DFT results

compound & symmetry & system & method & remark & result \\
\hline
HfCuF₆ & R3̄ & - & PBEsol & - & density of electronic states g(E) within roughly 0.2 eV on either side of the Fermi level 0.529 states/eV per atom; spin polarization around the Fermi energy -100 %; maximum atom-resolved spin moment 0.779 Bohr magnetons \\
Pt₅IrMo₂ & Amm2 & ε_biax = +2% in the (001) plane & r²SCAN & - & calculated bandgap 0.00 eV \\
VSb₂S₆ & R3 & - & LDA & doubtful: it includes the strain energy of another functional's geometry & E_form -0.42 eV atom⁻¹ \\
CaCu2Ga & R-3m & - & PET-OMAD-S (machine-learned potential) & - & volume per atom 18.4 Å³ per atom \\
In₄TeS₃ & C2/m & ordered, space group Cm, 50% unlike pairs & PET-MAD-S 1.6 (machine-learned potential) & - & transverse sound velocity vt of the polycrystalline aggregate 1.772 km s⁻¹; Debye temperature derived from elastic moduli 195.2 K \\
SbGa₃Se₆ & P2₁/m & - & HSE06+D3(BJ) & - & calculated bandgap 1.43 eV \\
Rb2NaAuH6 & I4/mmm & - & LDA & - & me* 0.89 m₀ \\
Cu2GaInO4 & P-3m1 & - & PBEsol & without LO-TO splitting & highest Γ-point phonon frequency 724 cm-1 \\